Calculated properties

Q: What does DFT (r2SCAN) give for cubic H₈N₂ClF (space group F4̄3m, no. 216)?
A: The hole effective mass (harmonic mean over directions) is 1.875 m_0.

Task: estimate the DFT (LDA) result for Mg2AuInS4 (space group I-42m) (remark: doubtful).
Answer: hole effective mass (harmonic mean over directions) 0.434 m_0